Computed values

* trigonal Sc3AgGa2 (P-3m1): DFT-r2SCAN CIE L* 76, a* value 1, b* 0.00, chroma (C*ab) 1
* Ni3Sn-type lanthanum trialuminide: DFT-r2SCAN CIE L* 83, a* value -1, b* 1, chroma (C*ab) 1
* hexagonal CePdAs (P6_3/mmc): DFT-r2SCAN CIE L* 74, a* value 3, b* 8, chroma (C*ab) 9
* Sc6Ge2As3Te (C2/m): DFT-r2SCAN CIE L* 69, a* value 1, b* -3, chroma (C*ab) 3
* trigonal Rb9Au3O2 (P-3m1): DFT-r2SCAN CIE L* 28, a* value 6, b* -12, chroma (C*ab) 14
* monoclinic Pd8As2P (C2/m): DFT-r2SCAN CIE L* 78, a* value 2, b* 7, chroma (C*ab) 7
* tetragonal LiCaAlSi2 (I-4m2): DFT-r2SCAN CIE L* 74, a* value 1, b* -3, chroma (C*ab) 3
* orthorhombic Zr3B4 (Immm): DFT-r2SCAN CIE L* 72, a* value 0.00, b* 0.00, chroma (C*ab) 0.00
* orthorhombic In2Bi (Fmmm): r2SCAN+rVV10 CIE L* 93, a* value 0.00, b* -2, chroma (C*ab) 2
* tetragonal NdCo2Ge2 (I4/mmm): DFT-r2SCAN CIE L* 72, a* value -2, b* 4, chroma (C*ab) 4
* CaZn3Al2 (Cmcm): DFT-r2SCAN CIE L* 87, a* value -1, b* -2, chroma (C*ab) 2
* hexagonal Ti4InC2Te (P-6m2): DFT-r2SCAN CIE L* 74, a* value 4, b* 3, chroma (C*ab) 5
* trigonal ThPa2O6 (P-3m1): DFT-r2SCAN CIE L* 31, a* value 11, b* -8, chroma (C*ab) 14
* PuNi2Si2 (I4/mmm): DFT-r2SCAN CIE L* 70, a* value 3, b* 1, chroma (C*ab) 3
* monoclinic La4AuO7 (C2/m): DFT-r2SCAN CIE L* 43, a* value -3, b* -5, chroma (C*ab) 5
* tetragonal MoCrIr6 (P4/mmm): DFT-r2SCAN CIE L* 85, a* value 0.00, b* -1, chroma (C*ab) 1